{"compound": "dissociation of adsorbed CFO into adsorbed CO and F on Pt(111)", "method": "RPBE//rev-vdW-DF2", "remark": "not checked against measurements", "reaction energy (each species adsorbed separately) [eV]": -0.06}
{"compound": "clean C54 TiSi₂(001) surface", "system": "Ti atom (bonded to 4 I, and to 2 Si and 2 Ti of the surface) of intact adsorbed TiI4, at a coverage of 0.64/nm²", "method": "r²SCAN+rVV10", "remark": "the thin slab distorts; the surface is metastable, as it has a lower form; partly dissociated, with a bond stretched by over 18%", "shortest bond length Ti-I [Å]": 2.73, "longest bond length Ti-I [Å]": 3.06, "bond length Ti-Si (to the surface) [Å]": 2.49, "bond length Ti-Ti (to the surface) [Å]": 3.15, "height above the adsorbate-free surface's top heavy atom [Å]": 2.1}
{"compound": "bridged organosilica glass (SiCOH) with 25% CH₂ and 75% O bridges (simulated as Si₃₂C₁₆O₄₈H₃₂)", "system": "reaction Si-C + HBr → Si-Br + H-C of one molecule with one Si-C bond, pre-reactive complex, single site picked for low TS energy, d(Si–C) = 1.87 Å, attacked Si coordination 2 O + 2 C, leaving C coordination 2 H + 2 Si, angles to the bond at C = 109°, 110°, 111°", "method": "r²SCAN+rVV10", "remark": "the glass is a bond-switching model", "Bader charge of the attacked Si [e]": 3.03, "Bader charge of the leaving C [e]": -1.45, "Bader charge of the molecule's Br [e]": -0.23, "Bader charge of the transferred H [e]": 0.22}
{"compound": "Ru replacing Ni at the (111) twin boundary in NiSi with the MnP structure", "system": "one solute per 1.14 nm² of GB, occupying the most loosely packed Ni site", "method": "DFT (r2SCAN)", "remark": "not checked against measurements", "segregation energy from a substitutional site in bulk NiSi (negative if bound) [eV]": -0.33}
{"compound": "Pmc2₁ MgZnO₂ with an Al-for-Mg substitution level of 3.12% (6.6×10²⁰ cm⁻³)", "system": "neutral dopants arranged periodically in an ordered alloy, fixed undoped r2SCAN cell, without spin-orbit interaction", "method": "LAK on r²SCAN geometries", "remark": "not checked against measurements", "Fermi level above the conduction band edge (undoped host with as many electrons in jellium) [eV]": 0.741}
{"compound": "sapphire (Al₂O₃)", "system": "interstitial W, spin-polarized, total moment 0 μB at charge state +4 and 1 μB at charge state +3", "method": "DFT (r2SCAN)", "remark": "the same atoms are lower as another defect; one charge is never the lowest (negative U); the spin is unsure; it has rearranged away from the named sites; such values missed their lab check", "relaxation energy (charge +4, from the geometry of charge +3) [eV]": 1.12, "Huang Rhys factor (charge +4, from the geometry of charge +3)": 19, "effective phonon energy (charge +4, along the +4/+3 configuration coordinate) [meV]": 46, "relaxation energy (charge +3, from the geometry of charge +4) [eV]": 1.13, "Huang Rhys factor (charge +3, from the geometry of charge +4)": 19, "effective phonon energy (charge +3, along the +4/+3 configuration coordinate) [meV]": 47}
{"compound": "free-standing ZrO₂ slab (parent phase: monoclinic P21/c, orientation: (-111), cation layers: 6)", "system": "without passivation, 1 Si_Zr per 44 Å² cell, dopants in the first subsurface cation plane", "method": "r²SCAN+rVV10", "remark": "not checked against measurements", "mean change on doping in the bond vectors of cation layer 1 (counted from the face near the dopants) [Å]": 0.26, "mean change on doping in the bond vectors of cation layer 2 (counted from the face near the dopants) [Å]": 0.38, "mean change on doping in the bond vectors of cation layer 3 (counted from the face near the dopants) [Å]": 0.07, "mean change on doping in the bond vectors of cation layer 4 (counted from the face near the dopants) [Å]": 0.03, "mean change on doping in the bond vectors of cation layer 5 (counted from the face near the dopants) [Å]": 0.01, "mean change on doping in the bond vectors of cation layer 6 (counted from the face near the dopants) [Å]": 0.01}
{"compound": "gaseous Rh(NMe2)2", "system": "name: bis(dimethylamido)rhodium", "method": "B2GP-PLYP-D3(BJ)//ωB97X-D3(BJ)", "remark": "not checked against measurements; this method's vertical and adiabatic electronic energies are in an impossible order, so at least one is poor", "vertical electron affinity [eV]": 1.05}
{"compound": "(NH₂ + H)/AlN(10-10) (one Al-NH₂ bond per top Al, one N-H bond per top N)", "system": "C atom (in C9H24HfN3; bonded to 3 H and N; one of 3 alike) of the adsorbed product of the step N-H* + Hf(NEtMe)4 → N-Hf(NEtMe)3* + HNEtMe, at a coverage of 1.08/nm²", "method": "r²SCAN ΔSCF on r²SCAN+rVV10 geometries", "remark": "not checked against measurements; the product may have lower forms", "core-level C 1s binding-energy shift (relative to C bonded to 3 H and N in gaseous Hf(NEtMe)4, a mean over 4 such atoms) [eV]": -1.55, "initial-state part of the C 1s shift (relative to C bonded to 3 H and N in gaseous Hf(NEtMe)4, a mean over 4 such atoms) [eV]": -0.79, "final-state (screening) part of the C 1s shift (relative to C bonded to 3 H and N in gaseous Hf(NEtMe)4, a mean over 4 such atoms) [eV]": -0.76}
{"compound": "Ta", "space_group": "Im-3m", "system": "Br migration by the interstitial mechanism", "method": "r²SCAN + harmonic transition-state theory", "remark": "not checked against measurements; most of the impurity would be trapped at vacancies, so a measured diffusivity would be lower", "log10 of the diffusivity in m²/s (100 °C)": -16.3, "log10 of the diffusivity in m²/s (400 °C)": -12.1, "log10 of the diffusivity in m²/s (800 °C)": -10.2, "activation energy of diffusion (Arrhenius slope at 400 °C) [eV]": 0.70, "log10 of the diffusion prefactor D0 in m²/s (400 °C)": -6.9}
{"compound": "BN", "space_group": "F-43m", "system": "Si on B's site, charge 0, spin 1/2, about C3v symmetry, nucleus: B with 4 N at 1.54 to 1.58 Å, 2.62 Å from the atom with the most spin, mean of 3 alike", "method": "r²SCAN on HSE06 geometries", "remark": "this charge is never the stable one; the cell is far too small for this state", "quadrupole coupling eQVzz/h of ¹¹B [MHz]": 0.49, "net spin on the atom (in its Voronoi cell) [electrons]": 0.011}
{"compound": "oxygen vacancy near the interface of silicon (001) with Si₂N₂O", "system": "1.8 Å inside amorphous Si₂N₂O from interface 2, site with 2 bonds to Si, EF set at EV of Si, exchange with O₂ molecules", "method": "DFT (r2SCAN)", "remark": "one site in one model; the defect moves or rebonds away from this site; not checked against measurements", "formation energy (charge 0) [eV]": 5.00}